| formula | case | functional | remark | E_form, charge state +1 [eV] | E_form, charge state -1 [eV] |
|---|---|---|---|---|---|
| N_O in amorphous In-Ga-Zn-O (In:Ga:Zn = 2:2:1) | at an O site with original bond lengths of 1.85 and 1.86 Å (Ga–O) and 2.25 Å (In–O), E_F at the CBM, relative to ½N2 and ½O2 | HISS | a learned potential made the glass; not checked against measurements, and a related check on crystals missed; one site in one model | 6.50 | 3.82 |